Calculated properties

We ran LDA on IrPtSi (110) in F-43m, #216 (11.9 Å film) and found that its calculated band gap is 0.00 eV.

When Y2Ga3Al3 in R-3m, #166 is calculated with MACE-MPA-0 (machine-learned potential), the lowest optical phonon at the zone centre (negative if imaginary) is 45.82 cm⁻¹.

We ran HSE06 on the Sr_W defect in monoclinic tungsten diphosphide (1 in 12) and found that its substitution energy is 3.85 eV.

When the Cd_Ga defect in perovskite YGaO3 in Pnma, #62 (1 in 8) is calculated with r2SCAN, the calculated widest gap near the Fermi level is 3.973 eV and the calculated gap between filled and empty levels is 0.057 eV.

When AgInGeO4 in I-4, #82 is calculated with HSE06, the calculated smallest direct gap is 2.517 eV.

When TiRu2FeC in C2/m, #12 is calculated with PET-OMat-S (machine-learned potential), the volume is 12.2 Å³/atom.

We ran N12 on the (010) surface of Sr3Mg2Au3Sn in Amm2 (13.5 Å film) and found that its work function is 2.51 eV.

We ran SG4 on Zr2Sn in Pnma, #62 and found that its density of states within about 0.4 eV of the Fermi level is 0.884 states/eV per atom.

When the V_Pt^{0} defect (next to 4 Ga and 8 Pt) in TaPt6Ga in P4/mmm, #123 (32-atom cell) is calculated with r2SCAN, the density of states within about 0.4 eV of the Fermi level is 0.303 states/eV per atom.

When Ag2N2C2SO in Pm, #6 is calculated with HSE12, the mean electron mass is 0.69 m_e.

When Mg2SeI2 in R-3m, #166 is calculated with MACE-MPA-0+D3(BJ) (machine-learned potential), the volume is 27.3 Å³/atom.

When the Sn_Zr^{0} defect (next to 3 C) in Zr4Sn2CN in P-3m1, #164 (32-atom cell) is calculated with r2SCAN, the mean outward shift of the defect site's first shell of neighbours is 0.074 Å and the largest shift of a host atom is 0.083 Å.

We ran r2SCAN+SOC on Pb3CdSnTe5 in Cm (remark: doubtful: the gap is so narrow that the bands may be inverted) and found that its hole mass (harmonic mean over directions) is 0.078 m_e.

When PdNi3GeSi in P3m1, #156 is calculated with PBEsol (remark: without LO-TO splitting), the top optical phonon is 354 cm-1.

We ran r2SCAN on V2Se3SN6Cl4 in P1, #1 (remark: doubtful: it includes the strain energy of another functional's geometry) and found that its energy of formation is -0.25 eV/atom.

When the K_Sr defect (8-fold site) in Sr2B2S5 in P1, #1 (1 in 8) is calculated with HSE06, the calculated widest gap near the Fermi level is 2.473 eV, the calculated gap between filled and empty levels is 1.065 eV, the net spin moment of the cell is 1 μB and the largest spin moment on one atom is 0.250 μB.

When Sn3Si5Ge8 in R3m, #160 is calculated with WC, the density of states within about 0.4 eV of the Fermi level is 0.069 states/eV per atom.

We ran HSE06 on TbAg2Si2 (100) in I4/mmm, #139 (4.1 Å film) and found that its calculated band gap is 0.00 eV.

When Ni substituting for Pd in Pd2B in Pnnm (6.25% Ni) is calculated with r2SCAN+SOC, the density of states within about 0.4 eV of the Fermi level is 0.262 states/eV per atom.

When the In_Ti^{0} defect in CuTi4InSe8 in I-4m2, #119 (28-atom cell) is calculated with r2SCAN, the density of states within about 0.4 eV of the Fermi level is 0.293 states/eV per atom, the spin polarisation near the Fermi level is 82.19 %, the net spin moment of the cell is 6.845 μB and the largest spin moment on one atom is 0.859 μB.

We ran MACE-MPA-0 (machine-learned potential) on the (100) face of Si2C (disilicon carbide) in I-4m2, #119 (9.7 Å film) and found that its surface energy is 1.68 J/m2.

We ran PBEsol on a neutral Se vacancy (site 1 of 2) in a sheet of ReSeTe (36-atom cell, from the pure elements) and found that its defect formation energy is 3.48 eV.

We ran HSE06 on the (110) surface of Mg2Sc2Co in I4/mmm (8.8 Å film) and found that its spin polarisation near the Fermi level is 18.51 % and its largest spin moment on one atom is 1.676 μB.

We ran r2SCAN on Ba2CaMgN8 in C2 and found that its density is 3.932 g/cm³, its mean distance to the nearest neighbour is 1.628 Å, its lattice constant a is 13.73 Å, its lattice constant b is 4.428 Å, its lattice constant c is 6.579 Å and its β of the conventional cell is 107.7 °.